First-principles data

With GGA-PBEsol, we obtain for a neutral missing N atom (v_{N}) (next to 4 Ti and 2 Zr) in ordered Zr0.5Ti0.5N (Pmmn) (32-atom cell) a mean outward relaxation of the nearest neighbours around the defect of 0.100 Å and a greatest distance moved by any host atom of 0.143 Å.